Computed values

r²SCAN+rVV10 gives monoclinic rubidium potassium gadolinium iodide Rb₂KGdI₆ [C2] an E_hull of 57 meV atom⁻¹, a cohesive energy E_c of 3.19 eV/atom, a crystal density of 3.86 g/cm^3 and a formation energy per atom including spin-orbit coupling of -1.619 eV/atom.

r²SCAN gives tetragonal intermetallic Ta₈Al₇ [P4₂/mnm] an average Bader charge of Ta of -0.08 e and an average Bader charge of Al of 0.09 e.

r²SCAN predicts that BaNb(PO4)2 [C2/m] has a Nb quadrupolar coupling magnitude of 70.3 MHz, a highest-frequency Nb NQR line of 11.3 MHz, a V_zz(P) of -3.07 ×10²¹ V/m² and an electric field gradient asymmetry η at the phosphorus nucleus of 0.60.

r²SCAN predicts that orthorhombic dysprosium ruthenium germanide Dy₃Ru₂Ge₃ [Cmcm] has a V_zz(Ru) of -5.82 ×10²¹ V/m², an electric field gradient asymmetry η at the ruthenium nucleus of 0.51, a Ru quadrupolar coupling magnitude of 64.8 MHz and a highest-frequency Ru NQR line of 18.6 MHz.